## indium gallium zinc oxide (ZnInGaO4) (R3m), point defect Zr_In, ordered cell, defect charge +1
PBEsol results
remark: its small supercell probably lowers the symmetry
on-site force constant of Zr (softest direction): 11.3 eV/Å²
on-site force constant of Zr (intermediate direction): 21.0 eV/Å²
on-site force constant of Zr (stiffest direction): 21.0 eV/Å²